Simulation summary

compound, symmetry, system, method, remark, result
InGa5P3As3, P3m1, -, HSE, -, calculated widest gap near the Fermi level 1.089 eV; calculated gap between filled and empty levels 1.089 eV
HgZn2STe2, P3m1, "neutral missing Hg atom (VHg), 24-atom cell", r2SCAN+D3(BJ)-ATM+SOC, -, calculated widest gap near the Fermi level 0.240 eV; calculated gap between filled and empty levels 0.000 eV
InAl6N7, Imm2, -, DFT-LDA, -, calculated widest gap near the Fermi level 2.470 eV; calculated gap between filled and empty levels 2.470 eV
Ba4SrTe5, Fmmm, "As substituting for Te (next to 5 Ba and 1 Sr), 1 in 15", r2SCAN+D3(BJ)-ATM, -, calculated widest gap near the Fermi level 1.643 eV; calculated gap between filled and empty levels 0.000 eV
WMo2Se6, -, "neutral Mo antisite on the Se site (MoSe) (next to 2 Mo and 1 W) in a sheet, 27-atom cell", HSE, doubtful, calculated widest gap near the Fermi level 1.306 eV
In2Al5As7, R3m, "Pb replacing In (PbIn) (site 1 of 2), 1 in 6", r²SCAN, doubtful, calculated widest gap near the Fermi level 0.664 eV
C2NH8Br, P21/m, "Ge substituting for N, 1 in 4", HSE06+D3, -, calculated widest gap near the Fermi level 4.100 eV; calculated gap between filled and empty levels 0.579 eV; net spin moment of the cell 1 μB; largest spin moment on one atom 0.222 μB
KBaSb, P31m, "Te replacing Sb (TeSb) (next to 3 Ba and 6 K), 1 in 18", HSE, -, calculated widest gap near the Fermi level 1.114 eV; calculated gap between filled and empty levels 0.000 eV